{"compound": "AuTaBr6", "space_group": "R-3", "method": "rSCAN", "remark": "doubtful: it includes the strain energy of another functional's geometry", "formation enthalpy [eV/atom]": -0.87}
{"compound": "Ga2AlZn3Hf", "space_group": "C2/m, no. 12", "system": "C2/m order with 33% unlike pairs", "method": "MS-B86bl", "mean density of states in a window of roughly ±0.4 eV centred on E_F [states/eV per atom]": 0.283}